Simulation summary

1. TiSn2S4Se2 in Cm: PBE+D3(BJ) lattice constant a 13.11 Å, lattice constant b 3.637 Å, lattice constant c 8.687 Å, density 4.730 g/cm³, mean distance to the nearest neighbour 2.520 Å, β of the conventional cell 104.3 °
2. ScIn2GaO6 in R3, Sn on the In site (site 2 of 2), substitution level 1/8: GGA-PBE lattice constant a 5.409 Å, lattice constant c 14.38 Å, mean distance from the doped site to its 6 nearest neighbours 2.181 Å, change in volume per atom 0.706 %
3. Ru2PS2Br in P21, Se on the Br site, substitution level 1/4: DFT-LDA lattice constant a 5.690 Å, lattice constant b 5.666 Å, lattice constant c 5.720 Å, mean distance from the doped site to its 4 nearest neighbours 2.437 Å, change in volume per atom -0.772 %
4. HfSnS4 in Imma: GGA-PBE lattice constant a 7.324 Å, lattice constant b 7.428 Å, lattice constant c 10.62 Å, density 4.893 g/cm³, mean distance to the nearest neighbour 2.567 Å, mean distance from Sn to its 6 nearest neighbours 2.605 Å
5. InAlO3 in R3c: DFT-LDA lattice constant a 5.110 Å, lattice constant c 13.21 Å
6. Fe3Sn in Fm-3m: GGA-PBEsol lattice constant a 5.914 Å, density 9.191 g/cm³, mean distance to the nearest neighbour 2.561 Å, shortest distance between two atoms 2.561 Å
7. Ba10InAl10Bi in Pmm2, Y substituting for Ba (next to 6 Al, 7 Ba, 2 Bi and 1 In), 10% Y: r²SCAN lattice constant a 6.062 Å, lattice constant b 11.23 Å, lattice constant c 10.42 Å, mean distance from the doped site to its 16 nearest neighbours 3.947 Å, change in volume per atom -1.854 %
8. LaNiBN in P4/nmm: GGA-PBEsol lattice constant a 3.705 Å, lattice constant c 7.369 Å [observed: a = 3.72 Å (tetragonal)]
9. β-Ge3N4 in P63/m, Al on the Ge site, substitution level 1/12: GGA-PBE lattice constant a 8.183 Å, lattice constant c 3.116 Å, mean distance from the doped site to its 4 nearest neighbours 1.866 Å, change in volume per atom 0.252 %
10. MgGa2GeN4 in Pmm2, Bi on the Ge site, at a (001) biaxial strain of +2% (ordered structure's axes), site fraction 1/4: GGA-PBEsol lattice constant a 3.248 Å, lattice constant b 6.614 Å, lattice constant c 4.523 Å, mean distance from the doped site to its 4 nearest neighbours 2.204 Å, change in volume per atom 2.836 %
11. MoGeSi in I4mm, W on the Mo site, substitution level 1/9: GGA-PBEsol lattice constant a 3.247 Å, lattice constant c 8.012 Å, mean distance from the doped site to its 10 nearest neighbours 2.656 Å, change in volume per atom 0.091 %
12. ZnO in F-43m, Cl on the O site, x_Cl = 6.25%: GGA-PBEsol lattice constant a 4.614 Å, mean distance from the doped site to its 4 nearest neighbours 2.397 Å, change in volume per atom 4.174 %